DFT results

[LAK on r²SCAN geometries] amorphous InGaZnO4 (cooled at 270 K/ps), In atom (bonded to 5 O; to 6 O without the defect; 3.68 Å from the defect) at an O vacancy holding one H (charge -1; as H on metal; the missing O was bonded to 2 In and 2 Zn; nearest metals Zn at 1.9 Å, In at 2.0 Å, In at 2.5 Å, Zn at 2.8 Å and In at 3.5 Å) (remark: such values missed their lab check, which had only other elements; a learned potential made the glass; metals trap two of the electrons, and in HSE06 such forms are almost never as stable as charge +1; includes a lasting rearrangement of the glass; the sign means little, as η is near 1): ¹¹⁵In quadrupole coupling C_Q (eQV_zz/h) = 202 MHz